AlSc2N3 in I4/mmm was studied in PET-MAD-S 1.6+D3(BJ) (machine-learned potential), where its average volume per atom equals 10 A^3/atom.
TiHfS2Se2 in P3m1 was studied in r²SCAN+rVV10, where its formation energy equals -1.6 eV atom⁻¹.
AgCu2Al in Ama2 (on the lattice of AgCu2Sn) was studied in r²SCAN, where its mean nearest-neighbor separation equals 2.680 Å and its average nearest-neighbor distance at the 12-coordinate Al site equals 2.824 Å.
Zn2CdMg3O6 in P3m1 was studied in PBEsol+D3, where its theoretical Eg^dir equals 0.511 eV.
SnAl2GaCo4 in Pmmm was studied in LDA (VWN), where its magnetic moment per atom equals 0.2 μB/atom.
GaAuLaSr in F-43m was studied in SCAN, where its formation energy equals -0.7 eV atom⁻¹.
Within DFT-LDA, Mg2AsP7 in P1 (+2% biaxial strain in the (001) plane, other dimensions held) is found to have a strain energy of 6.609 meV/atom and an average in-plane stress (tensile positive) of 2.577 GPa.
Within PBE0@PBE, Ga3P2As in P3m1 is found to have a theoretical bandgap of 2.7 eV.
Within HSE, Ti4Bi2O11 in C2/m (-1% biaxial strain in the (001) plane) is found to have a minimum optical phonon frequency ω_min at the Γ point (imaginary modes negative) of -56.03 1/cm.
AlMgZr2 in Cmmm (on the lattice of Zr2ZnAl) was studied in r²SCAN, where its ρ(300 K) equals 31 micro-ohm cm.
Rb2K2BeAsP in R3m (-1% uniaxial strain along [11-20]) was studied in r²SCAN, where its minimum optical phonon frequency ω_min at the Γ point (imaginary modes negative) equals 37.67 1/cm, its ε∞ (isotropic average) equals 4.116 and its isotropically averaged refractive index n(λ → ∞) equals 2.029.
Within TM, PbSnNi6 in Cmmm is found to have a formation energy of -0.1 eV atom⁻¹.
AuCuY2 in Fm-3m was studied in DFT-LDA, where its DOS near EF (about ±0.2 eV) equals 0.593 states/eV per atom and its Fermi velocity averaged over the Fermi surface equals 4.623 10⁵ m/s.
BiCs2F6 in P-3m1 was studied in SevenNet-0 (machine-learned potential), where its elastic stiffness constant C44 equals 6.82 GPa, its Poisson's ratio from the Hill-averaged bulk and shear moduli equals 0.292, its longitudinal wave speed cL in a polycrystal equals 2.294 km/s, its aggregate shear-wave velocity VS equals 1.243 km/s and its Debye temperature derived from elastic moduli equals 146.8 K.
Within r²SCAN, AlCu2Ni in F-43m is found to have a theoretical bandgap of 0.0 eV.
Ga2Ta4CN in P-3m1 (on the lattice of Ta4Al2CN) was studied in HSE (remark: doubtful: the k-mesh, or the interpolation on it, may be too coarse), where its DOS near EF (about ±0.2 eV) equals 0.234 states/eV per atom.
Within OFR2, ZrVSn in P4/nmm is found to have an average volume per atom of 19 A^3/atom.
Within HSE, PbSnGeSi in I212121 is found to have a DOS near EF (about ±0.4 eV) of 0.068 states/eV per atom.
BiMgSe2Br in C2/m was studied in HSE, where its theoretical Eg^dir equals 2.666 eV.
FeV in Pm-3m (-3% biaxial strain in the (001) plane) was studied in PET-OMat-S (machine-learned potential) (remark: without LO-TO splitting), where its highest phonon wavenumber at q = 0 (without LO–TO splitting) equals 213 1/cm.
KScO2 in P63/mmc was studied in MACE-MPA-0 (machine-learned potential), where its average volume per atom equals 14 A^3/atom.
Ge3Ga3Sb3Se2S in P31m was studied in r²SCAN+D3(BJ)-ATM, where its theoretical bandgap equals 0.6 eV.
CuV3 in Cmmm was studied in MS2, where its DOS near EF (about ±0.2 eV) equals 0.911 states/eV per atom and its Fermi velocity averaged over the Fermi surface equals 3.329 10⁵ m/s.
Within GGA-PBEsol, RuNb3 in P4/mmm is found to have a DOS near EF (about ±0.2 eV) of 0.684 states/eV per atom, a Fermi velocity averaged over the Fermi surface of 4.500 10⁵ m/s, a Voigt–Reuss–Hill shear modulus of 74.60 GPa, a polycrystalline Young's modulus (Hill) of 201.2 GPa, an elastic stiffness constant C11 of 317.6 GPa and an elastic stiffness constant C12 of 204.9 GPa.